Computed values

## PtRh2Zn (Cmmm)
HSE03 results
near-Fermi-level density of states (DOS, window half-width ≈ 0.2 eV): 0.588 states/eV per atom
average Fermi velocity: 6.090 10⁵ m/s

## TiNbGaC (#187)
LDA (VWN) results
near-Fermi-level density of states (DOS, window half-width ≈ 0.2 eV): 0.315 states/eV per atom

## Pt2CuAl (#123)
AM05 results
near-Fermi-level density of states (DOS, window half-width ≈ 0.2 eV): 0.188 states/eV per atom
average Fermi velocity: 5.822 10⁵ m/s

## HfTaCd (#129)
vdW-DF3-opt1 results
near-Fermi-level density of states (DOS, window half-width ≈ 0.2 eV): 0.704 states/eV per atom

## Hf6NiGe2 (#189), [0001] axis strained uniaxially by +1%
DFT (LDA) results
near-Fermi-level density of states (DOS, window half-width ≈ 0.2 eV): 0.951 states/eV per atom
E_strain: 0.878 meV per atom
σ (uniaxial, tension positive): 0.947 GPa

## TiZrTaSe6 (#156), under biaxial strain of +1.5% in the (0001) plane, other dimensions fixed
SCAN results
near-Fermi-level density of states (DOS, window half-width ≈ 0.2 eV): 0.382 states/eV per atom

## SrCaAu2Zn (#44)
DFT (r2SCAN) results
near-Fermi-level density of states (DOS, window half-width ≈ 0.2 eV): 0.418 states/eV per atom

## VZn3 (#221)
DFT (r2SCAN) results
near-Fermi-level density of states (DOS, window half-width ≈ 0.2 eV): 0.456 states/eV per atom
average Fermi velocity: 3.916 10⁵ m/s

## BaSr2MgO (#123)
WC results
near-Fermi-level density of states (DOS, window half-width ≈ 0.2 eV): 0.549 states/eV per atom

## TiNbCuAl5 (P4/mmm)
r2SCAN+rVV10 results
near-Fermi-level density of states (DOS, window half-width ≈ 0.2 eV): 0.683 states/eV per atom

## TaNbCTe2 (#12)
r2SCAN+D3(BJ) results
near-Fermi-level density of states (DOS, window half-width ≈ 0.2 eV): 0.219 states/eV per atom

## Cr2AlB (#194), [11-20] axis strained uniaxially by +0.8%
HLE17 results
near-Fermi-level density of states (DOS, window half-width ≈ 0.2 eV): 0.857 states/eV per atom

## BaZn2AgGe (#107)
DFT (PBEsol) results
near-Fermi-level density of states (DOS, window half-width ≈ 0.2 eV): 0.396 states/eV per atom
G_VRH: 29.28 GPa
aggregate Young's modulus Y (VRH): 75.75 GPa
elastic tensor component C11: 110.9 GPa
elastic tensor component C12: 20.86 GPa
elastic tensor component C13: 49.87 GPa

## BaCu4As2 (Cmmm), at 20 GPa
DFT (r2SCAN) results
near-Fermi-level density of states (DOS, window half-width ≈ 0.2 eV): 0.326 states/eV per atom

## MnPd2In (#225), under biaxial strain of -0.75% in the (001) plane
DFT (LDA) results
near-Fermi-level density of states (DOS, window half-width ≈ 0.2 eV): 0.508 states/eV per atom
average Fermi velocity: 6.180 10⁵ m/s
spin polarization around the Fermi energy: -26.43 %
largest on-site spin moment: 3.658 μ_B
E_strain: 0.409 meV per atom
mean in-plane stress (negative in compression): -0.302 GPa
experiment: unstrained MnPd2In (cubic, Fm-3m): ordered moment 4.3 μB (for Mn, 4.2 K)

## Mg5InGa (P4/mmm)
optB86b-vdW results
remark: doubtful: the k-mesh, or the interpolation on it, may be too coarse
near-Fermi-level density of states (DOS, window half-width ≈ 0.2 eV): 0.340 states/eV per atom